Simulation summary

We ran r2SCAN+U on α-EuB₂O₄ and found that its mean local plus induced spin moment per Eu atom is 6.99 μ_B. When MnPaAsO₆ in P3̄1c is calculated with r2SCAN+U, the mean local plus induced spin moment per Mn atom is 5 μ_B. When SrCr₂F₆ in C2/m is calculated with r2SCAN+U, the mean local plus induced spin moment per Cr atom is 4 μ_B. We ran r2SCAN+U on EuSi₆ in Cmcm and found that its mean local plus induced spin moment per Eu atom is 7.17 μ_B. When Na₂Co₂(C₂O₄)₃·2H₂O in P2₁/c is calculated with r2SCAN+U+rVV10, the mean local plus induced spin moment per Co atom is 3 μ_B. When KMnVBr6 in C2/c is calculated with r2SCAN+U+rVV10, the mean local plus induced spin moment per Mn atom is 5 μ_B and the mean local plus induced spin moment per V atom is 2 μ_B. We ran r2SCAN+rVV10 on CsGdZnS₃ in Cmcm and found that its mean local plus induced spin moment per Gd atom is 7 μ_B. When VCo₆Si in P4/mmm is calculated with r2SCAN, the mean local plus induced spin moment per V atom is 1.45 μ_B. We ran r2SCAN+rVV10 on C12H8Br2MnN4 in Pnnm and found that its mean local plus induced spin moment per Mn atom is 5 μ_B. When Mn₃Ni in P6₃/mmc is calculated with r2SCAN, the mean local plus induced spin moment per Mn atom is 3.78 μ_B. When VCrMn₂ in P4/mmm is calculated with r2SCAN (remark: may be wrong, to judge by measurements), the mean local plus induced spin moment per V atom is 2.55 μ_B, the mean local plus induced spin moment per Cr atom is 3.15 μ_B and the mean local plus induced spin moment per Mn atom is 3.35 μ_B. We ran r2SCAN on K₃Cu₂Br₂Cl₅ in I4/mmm and found that its mean local plus induced spin moment per Cu atom is 0.55 μ_B.